First-principles data

Calculations on Ti2Cr6C4AsP3 (Cm) with r2SCAN meta-GGA (remark: doubtful) yield a mean distance from the Cr site to its 3 nearest neighbours of 2.072 Å.